DFT results

With harmonic transition-state theory on RPBE//rev-vdW-DF2, we obtain for the reaction Al(acac)(CH3)* → Al(CH3)* + acac* on Ru(0001) (acac: acetylacetonate) a log10 of the forward rate constant in s⁻¹ (200 °C) of 1.9, a log10 of the forward rate constant in s⁻¹ (300 °C) of 4.0, a log10 of the forward rate constant in s⁻¹ (400 °C) of 5.4 and a log10 of the backward rate constant in s⁻¹ (300 °C, per site at unit coverages) of 9.6.

Calculations on the elementary step TaF3* + * → TaF2* + F* on TaSi2(10-12) with Si termination with harmonic transition-state theory on rev-vdW-DF2 (remark: this method missed its lab check on barriers) yield a log10 of the forward rate constant in s⁻¹ (200 °C) of 8.0, a log10 of the forward rate constant in s⁻¹ (300 °C) of 8.9, a log10 of the forward rate constant in s⁻¹ (400 °C) of 9.6, a log10 of the backward rate constant in s⁻¹ (300 °C, per site at unit coverages) of 6.8 and a log10 of the reaction probability per collision from the gas (300 °C) of 0.0.

Calculations on the elementary step NiCl2* + * → NiCl* + Cl* on NiSi2(111) with Si termination with harmonic transition-state theory on optB88-vdW//rev-vdW-DF2 (remark: the same calculation in rev-vdW-DF2 missed its lab check on barriers; it probably has a faster way to split) yield a log10 of the forward rate constant in s⁻¹ (200 °C) of 11.4, a log10 of the forward rate constant in s⁻¹ (300 °C) of 11.5, a log10 of the forward rate constant in s⁻¹ (400 °C) of 11.6, a log10 of the backward rate constant in s⁻¹ (300 °C, per site at unit coverages) of 4.7 and a log10 of the reaction probability per collision from the gas (300 °C) of 0.0.

With harmonic transition-state theory on RPBE//rev-vdW-DF2, we obtain for NH2NH(a) → NH2(a) + NH(a) on the tungsten (110) surface a log10 of the forward rate constant in s⁻¹ (200 °C) of 10.3, a log10 of the forward rate constant in s⁻¹ (300 °C) of 10.9, a log10 of the forward rate constant in s⁻¹ (400 °C) of 11.4 and a log10 of the backward rate constant in s⁻¹ (300 °C, per site at unit coverages) of -10.8.